DFT results

a-In-Zn-O (cation ratio In:Zn = 1:3), Zn atom (bonded to 4 O; 3.00 Å from the defect) at an O vacancy holding two H (charge 0; as two H on metals; the missing O was bonded to 3 In and 1 Zn; nearest metals In at 1.7 Å, Zn at 2.3 Å, In at 2.4 Å, In at 2.7 Å and In at 3.6 Å)
functional: r2SCAN meta-GGA
remark: not checked against measurements; a learned potential made the glass; with the core hole its sign may differ
initial-state Zn 1s core-level binding energy shift relative to the Zn average in the defect-free film: -0.04 eV
initial-state zinc 1s core-electron binding energy minus that of the same atom without the defect: 0.02 eV